{"compound": "TaMn", "space_group": "Pm-3m", "system": "(110) surface, 12.8 Å film", "method": "optB88-vdW", "density of states within about 0.2 eV of the Fermi level [states/eV per atom]": 0.828}
{"compound": "rhombohedral V3Ru3Ga2(11-20) slab", "space_group": "R3m", "system": "8.4 Å thick layer", "method": "GGA-PBEsol", "density of states within about 0.2 eV of the Fermi level [states/eV per atom]": 0.837}